Benchmark for Nb3B2 (P4/mbm)

### Band gap
| source | value | notes |
|---|---|---|
| experiment | 0 eV | metallic, no gap |
| mBEEF | 0.00 eV | calculated |
| r2SCAN+SOC | 0.00 eV | calculated |
| PBEsol | 0.00 eV | calculated |
| HSE06 | 0.00 eV | calculated |
| AM05 | 0.00 eV | calculated |
| LAK | 0.00 eV | calculated |
| rSCAN | 0.00 eV | calculated |
| LDA | 0.00 eV | calculated |
| OFR2 | 0.00 eV | calculated |
| optB88-vdW | 0.00 eV | calculated |
| r2SCAN | 0.00 eV | calculated |
| MS2 | 0.00 eV | calculated |
| PBEsol+DMFT | 0.00 eV | calculated |
| PBE | 0.00 eV | calculated |